First-principles data

transition-state theory on CCSD(T)//PBE0-D3(BJ) run on the gas-phase reaction GaH2(NCO) → GaH + HNCO (remark: not checked against measurements) finished: log10 of the HPL rate constant k∞ in s⁻¹ at 200 °C = -14.0, log10 of the HPL rate constant k∞ in s⁻¹ at 300 °C = -9.2, log10 of the HPL rate constant k∞ in s⁻¹ at 400 °C = -5.7
transition-state theory on CCSD(T)//PBE0-D3(BJ) run on gas-phase reaction W(O)HCl3 → WOCl2 + HCl (remark: not checked against measurements; the products need a change of spin) finished: log10 of the HPL rate constant k∞ in s⁻¹ at 200 °C = -4.9, log10 of the HPL rate constant k∞ in s⁻¹ at 300 °C = -1.5, log10 of the HPL rate constant k∞ in s⁻¹ at 400 °C = 0.9
transition-state theory on ωB97M-V//PBE0-D3(BJ) run on gas-phase reaction Ti(NEtMe)4 → TiH(NEtMe)3 + MeN=CHMe (remark: not checked against measurements) finished: log10 of the HPL rate constant k∞ in s⁻¹ at 200 °C = -8.1, log10 of the HPL rate constant k∞ in s⁻¹ at 300 °C = -4.5, log10 of the HPL rate constant k∞ in s⁻¹ at 400 °C = -1.9
transition-state theory on ωB97M(2)//PBE0-D3(BJ) run on gas-phase reaction AsEt3 → AsHEt2 + C2H4 (remark: not checked against measurements) finished: log10 of the HPL rate constant k∞ in s⁻¹ at 200 °C = -17.8, log10 of the HPL rate constant k∞ in s⁻¹ at 300 °C = -12.2, log10 of the HPL rate constant k∞ in s⁻¹ at 400 °C = -8.3